LDA gives GaS (gallium(II) sulfide) (space group F-43m, #216) a formation energy per atom of -0.26 eV per atom. As measured, GaS (P63/mmc) has a formation enthalpy of -209.2 kJ/mol (298 K).

r²SCAN predicts that Cr2WTa3C6 (space group P3) (remark: doubtful: it includes the strain energy of another functional's geometry) has a formation energy per atom of 0.04 eV per atom.

PBE predicts that Ge4 Mn2 Ni4 Sm1 (space group I-42m, tetragonal) has a formation energy per atom of -0.30 eV per atom.

PET-OMAD-S (machine-learned potential) predicts that HgPbSSe (space group R3m, #160) has a formation energy per atom of -0.22 eV per atom.

SevenNet-l3i5 (machine-learned potential) predicts that Sn$_{2}$GeSiO$_{6}$ (space group R3, #146) has a formation energy per atom of -1.82 eV per atom.

r²SCAN+rVV10 gives half-Heusler FeTaSb a formation energy per atom of -0.20 eV per atom.

LDA gives TaFeS$_{2}$Te$_{2}$ (space group P-6m2, #187) a formation energy per atom of -0.33 eV per atom.

rev-vdW-DF2 gives Sn$_{4}$C$_{3}$Ge (space group P3m1, #156) a formation energy per atom of 0.76 eV per atom.

revPBE gives AlNbO$_{4}$ (aluminum niobate) (space group I4$_{1}$/a, #88) (remark: doubtful: it includes the strain energy of another functional's geometry) a formation energy per atom of -2.56 eV per atom.

PBEsol gives MnZnSSe (space group R3m, #160) a formation energy per atom of -0.42 eV per atom.

PBE predicts that VMn$_{2}$BiO$_{7}$ (space group Cm, #8) has a formation energy per atom of -1.77 eV per atom.

r²SCAN+D3(BJ) predicts that ordered In$_{0.5}$Ga$_{0.5}$Se (space group R3m, #160) (remark: doubtful: it includes the strain energy of another functional's geometry) has a formation energy per atom of -0.65 eV per atom.